DFT results

Task: estimate the r2SCAN+rVV10 result for La5NiTe2 (Pbam).
Answer: formation energy from the elements -0.98 eV per atom

Task: estimate the r2SCAN result for cubic OsNbSb (F-43m).
Answer: bulk-to-shear modulus ratio 2.46, longitudinal speed of sound 5.17 km s⁻¹, shear wave velocity 2.65 km s⁻¹, average speed of sound 2.97 km s⁻¹, θ_D 327 K and minimum phonon thermal conductivity 0.80 W/mK

Task: estimate the r2SCAN result for triclinic Sn3AuCu (P-1).
Answer: Cu 3d PDOS at E_F (states/eV/Cu atom) 0.094, Au 5d PDOS at E_F (states/eV/Au atom) 0.094, Sn 5s PDOS at E_F (states/eV/Sn atom) 0.097 and Sn 5p PDOS at E_F (states/eV/Sn atom) 0.44

Task: estimate the r2SCAN+rVV10 result for orthorhombic Bi3Pd3Sr2 (Immm).
Answer: shortest Pd–Bi distance 2.62 Å, shortest Sr–Pd distance 3.46 Å and shortest Sr–Bi distance 3.47 Å